When adsorbed SiClF3 on Si-terminated CoSi2(111) is calculated with detailed balance with unit sticking on optB88-vdW//rev-vdW-DF2 (remark: the same calculation in rev-vdW-DF2 missed its lab check on binding energies), the log₁₀ of the desorption rate coefficient in s⁻¹ at 200 °C is 12.6, the log₁₀ of the desorption rate coefficient in s⁻¹ at 300 °C is 13.0 and the log₁₀ of the desorption rate coefficient in s⁻¹ at 400 °C is 13.3. We ran r2SCAN + T-matrix and Boltzmann transport on Ga_Ge in tetragonal GeO2 (charge -1, no free-carrier scattering, 1e20 defects/cm³) (remark: this method missed its lab check on dopants that give free carriers; the defect's scattering is probably a little low) and found that its phonon thermal conductivity normal to the c-axis at room temperature is 43.1 W/(m·K) and its lattice contribution to the thermal conductivity in the c direction at room temperature is 68.5 W/(m·K). We ran r2SCAN+rVV10 on Rh_6 on TiN(111) whose next N layer is fully replaced by O (lowest heaped or upright form) (remark: an idealized termination) and found that its shortest Rh-Rh internuclear distance in the cluster is 2.32 angstrom, its shortest distance to a surface O atom is 2.06 angstrom, its cluster net charge from Bader analysis is 1.25 e, its total Hirshfeld spin moment of the cluster is 5.8 μB and its cluster adhesion energy referenced to the unrelaxed gas-phase cluster in its supported shape (positive means bound) is 4.43 eV. When gaseous CrF2 (name: chromium difluoride) is calculated with ωB97X-D3(BJ), the centre-to-ligand Cr–F distance is 1.780 angstrom and the angle subtended at Cr by two F atoms is 137 deg. We ran LAK on r2SCAN geometries on a Zn atom (bonded to 5 O at 1.97 to 2.23 Å) in amorphous In-Ga-Zn oxide (In:Ga:Zn = 2:1:3) (defect-free, quenched sample 2) (remark: such values missed their lab check; a learned potential made the glass) and found that its nuclear quadrupole coupling constant C_Q of ⁶⁷Zn is 14.5 MHz. We ran rev-vdW-DF2 on the reaction 2 NH* → NH2* + N* on Hf/N-terminated HfN(100) (remark: the program warned about an electronic state) and found that its stretched N-H bond length in the TS geometry (bond breaking) is 1.33 angstrom, its transition-state N–H distance for the bond being formed is 1.31 angstrom, its abs(ν_imag) at the TS, rigid slab is 1435 cm-1, its net atomic Bader charges summed over the adsorbate in the transition state is -2.04 e and its ZPE correction to Ea,fwd is -0.08 eV. When Ge_Al in Al3Ta(110) (Al-terminated, top-plane site) is calculated with BEEF-vdW on rescaled rev-vdW-DF2 geometries (remark: the same calculation in rev-vdW-DF2 missed its lab check on pure metals), the substitutional formation energy E_form (Ge supplied by solid germanium, Al removed to solid aluminum) is -0.05 eV and the energy of segregation from the corresponding site 5.3 Å deep to this site (negative if favorable) is -0.69 eV. We ran CCSD(T)//ωB97X-D3(BJ) on the gas-phase dissociation RuO(OH)2 → RuO(OH) + OH (remark: not checked against measurements; some of this molecule's thresholds have a large triples correction; a ground state's spin is unsure) and found that its dissociation energy at 0 K is 3.31 eV. When the gas-phase dissociative ionization e⁻ + TaCl5(py) → TaCl5 + pyridine⁺ + 2 e⁻ (py: pyridine) is calculated with r2SCAN-D4//ωB97X-D3(BJ) (remark: not checked against measurements), the thermodynamic threshold energy at 0 K is 10.05 eV. We ran HSE on interstitial Cl in amorphous In-Ga-Zn oxide (In:Ga:Zn = 4:2:3) (Fermi level at the conduction band minimum, against ½Cl2) (remark: a learned potential made the glass; not checked against measurements) and found that its site-to-site variation (standard deviation) of ΔHf for the defect with charge -1 is 0.48 eV. We ran B3LYP-D4/C-PCM on the second intermediate in the aqueous cleavage of the Ti-O bond of Ti(OH)3-OSi(OH)3 (a cluster model of a silicate of Ti) by HCl (3 further explicit waters, etchant at 1 mol/L, its parts already together, a path on which the metal first binds the new group; at this point: with the bond whole and a new group other than water on the metal) and found that its Ti–O_LG distance (LG: leaving group) is 2.120 angstrom, its new Ti–Cl bond length is 2.376 angstrom and its angle of the new bond relative to the bond to the leaving group is 157 deg. We ran scalar-relativistic PBE0 on an isolated neutral Cr–Au atom pair (lowest electronic state found, head-on collision, by centre-of-mass energy) (remark: not checked against measurements) and found that its r_min at 1000 eV is 0.647 angstrom and its r_min at 3000 eV is 0.4656 angstrom.